Ca$_3$SbBO$_3$ [#194] (at 300 kelvin) was studied in DFT (r2SCAN), where its cubic forces at classical thermal displacements percent of harmonic equals 15, its four phonon percent of heat carrying phonons scattering equals 13 and its tunnelling percent of conductivity equals 10.
Within DFT (r2SCAN), LiCaGaN$_2$ [#14] (at 300 kelvin) is found to have a cubic forces at classical thermal displacements percent of harmonic of 16, a four phonon percent of heat carrying phonons scattering of 4 and a tunnelling percent of conductivity of 5.
Within DFT (r2SCAN), Pr$_3$Si$_2$O$_7$Cl$_3$ [#4] (at 300 kelvin) is found to have a cubic forces at classical thermal displacements percent of harmonic of 14, a four phonon percent of heat carrying phonons scattering of 7 and a tunnelling percent of conductivity of 21.
Ca3TaN3 [Cmcm] (at 300 K) was studied in DFT (r2SCAN), where its cubic forces at classical thermal displacements percent of harmonic equals 16, its four phonon percent of heat carrying phonons scattering equals 9 and its tunnelling percent of conductivity equals 4.
Ca$_2$BiAlO$_6$ [#14] (at 300 kelvin) was studied in DFT (r2SCAN), where its cubic forces at classical thermal displacements percent of harmonic equals 16, its four phonon percent of heat carrying phonons scattering equals 8 and its tunnelling percent of conductivity equals 11.
Within DFT (r2SCAN), Ba$_3$PdSn$_2$O$_9$ [#164] (at 300 kelvin) is found to have a cubic forces at classical thermal displacements percent of harmonic of 17, a four phonon percent of heat carrying phonons scattering of 19 and a tunnelling percent of conductivity of 24.
Zr$_2$Pd$_2$GaBi [#122] (at 300 kelvin) was studied in DFT (r2SCAN), where its cubic forces at classical thermal displacements percent of harmonic equals 15, its four phonon percent of heat carrying phonons scattering equals 3 and its tunnelling percent of conductivity equals 2.
Within r²SCAN+U, BiMnSbO$_6$ [#163] (at 600 kelvin) is found to have a cubic forces at classical thermal displacements percent of harmonic of 19, a four phonon percent of heat carrying phonons scattering of 14 and a tunnelling percent of conductivity of 17.
trilithium niobate [#31] (at 300 kelvin) was studied in DFT (r2SCAN), where its cubic forces at classical thermal displacements percent of harmonic equals 17, its four phonon percent of heat carrying phonons scattering equals 5 and its tunnelling percent of conductivity equals 3.
MgBe$_2$Se$_3$ [#9] (at 300 kelvin) was studied in DFT (r2SCAN), where its cubic forces at classical thermal displacements percent of harmonic equals 18, its four phonon percent of heat carrying phonons scattering equals 6 and its tunnelling percent of conductivity equals 1.
CuPtGaO$_4$ [#74] (at 300 kelvin) was studied in DFT (r2SCAN), where its cubic forces at classical thermal displacements percent of harmonic equals 16, its four phonon percent of heat carrying phonons scattering equals 14 and its tunnelling percent of conductivity equals 5.
Within DFT (r2SCAN), Cs$_2$K$_2$RuO$_4$ [#12] (at 300 kelvin) is found to have a cubic forces at classical thermal displacements percent of harmonic of 24, a four phonon percent of heat carrying phonons scattering of 9 and a tunnelling percent of conductivity of 12.
Within r²SCAN+rVV10, SrCa$_2$Sb$_2$ [#164] (at 300 kelvin) is found to have a cubic forces at classical thermal displacements percent of harmonic of 19, a four phonon percent of heat carrying phonons scattering of 8 and a tunnelling percent of conductivity of 2.
Ga2SbP [P-4m2] (at 600 K) was studied in r²SCAN+rVV10, where its cubic forces at classical thermal displacements percent of harmonic equals 24, its four phonon percent of heat carrying phonons scattering equals 22 and its tunnelling percent of conductivity equals 1.
MgCr$_2$Se$_4$ [#227] (at 300 kelvin) was studied in DFT (r2SCAN), where its cubic forces at classical thermal displacements percent of harmonic equals 17, its four phonon percent of heat carrying phonons scattering equals 5 and its tunnelling percent of conductivity equals 2.
Within r²SCAN+rVV10, Ba$_3$Ag$_2$S$_4$ [#12] (at 300 kelvin) is found to have a cubic forces at classical thermal displacements percent of harmonic of 22, a four phonon percent of heat carrying phonons scattering of 22 and a tunnelling percent of conductivity of 18.
Within r²SCAN+U, Li2Ni3AsO8 [R-3] (at 300 K) is found to have a cubic forces at classical thermal displacements percent of harmonic of 14, a four phonon percent of heat carrying phonons scattering of 2 and a tunnelling percent of conductivity of 2.
CaMo$_2$O$_4$ [#227] (at 600 kelvin) was studied in r²SCAN+U, where its cubic forces at classical thermal displacements percent of harmonic equals 25, its four phonon percent of heat carrying phonons scattering equals 20 and its tunnelling percent of conductivity equals 9.
LaScTe$_3$ [#62] (at 300 kelvin) was studied in r²SCAN+rVV10, where its cubic forces at classical thermal displacements percent of harmonic equals 19, its four phonon percent of heat carrying phonons scattering equals 15 and its tunnelling percent of conductivity equals 15.
BaCaMgP$_2$ [#36] (at 600 kelvin) was studied in r²SCAN+rVV10, where its cubic forces at classical thermal displacements percent of harmonic equals 24, its four phonon percent of heat carrying phonons scattering equals 11 and its tunnelling percent of conductivity equals 12.
Within DFT (r2SCAN), gallium antimonate [#109] (at 600 kelvin) is found to have a cubic forces at classical thermal displacements percent of harmonic of 17, a four phonon percent of heat carrying phonons scattering of 6 and a tunnelling percent of conductivity of 6.
hcp cobalt metal (at 600 kelvin) was studied in DFT (r2SCAN), where its cubic forces at classical thermal displacements percent of harmonic equals 24, its four phonon percent of heat carrying phonons scattering equals 39 and its tunnelling percent of conductivity equals 2.
Within DFT (r2SCAN), ZrRhBi [#216] (at 600 kelvin) is found to have a cubic forces at classical thermal displacements percent of harmonic of 19, a four phonon percent of heat carrying phonons scattering of 7 and a tunnelling percent of conductivity of 1.
Rb$_3$KNa$_2$Bi$_2$ [#156] (at 300 kelvin) was studied in r²SCAN+rVV10, where its cubic forces at classical thermal displacements percent of harmonic equals 24, its four phonon percent of heat carrying phonons scattering equals 12 and its tunnelling percent of conductivity equals 7.